First-principles data

According to DFT-r2SCAN, interstitial O near the interface of amorphous La2O3 on amorphous SiO2 (5.3 Å into the amorphous La2O3 from interface 1, bonded to 3 La + 1 O at charge +2, bonded to 4 La at charge -2) (remark: one site in one model; a metastable level in HSE06; the same calculation in HSE06 missed its lab check) has a transition level above valence band of amorphous La2O3 (+2/+1) of 1.09 eV and a transition level above valence band of amorphous La2O3 (+1/0) of 0.14 eV.